Simulation summary

Compound, Symmetry, Case, Functional, Surface formation energy [J/m2]
Sr6ZrO8, Fm-3m, (111) facet, DFT-r2SCAN, 1.23
HgCd2SeS2, Cmc21, (010) facet, r²SCAN+rVV10, 0.42
behierite (TaBO4), -, (101) facet, DFT-r2SCAN, 1.00
MgZn2Te3, Cc, (101) facet, r²SCAN+rVV10, 0.44
ThNi2Al, P63/mmc, "(10-13) surface, no spin", DFT-r2SCAN, 1.54
Co3Ga2, P4/mmm, (105) facet, DFT-r2SCAN, 1.71
Li3RhAl4, I4/mmm, (102) facet, DFT-r2SCAN, 1.16
Sc4SiN3, C2/m, (511) surface, DFT-r2SCAN, 1.26